| Compound | Space group | Functional | Electron band mass [m_0] |
|---|---|---|---|
| rhombohedral ScInN2 | R3m, rhombohedral | LDA (VWN) | 0.21 |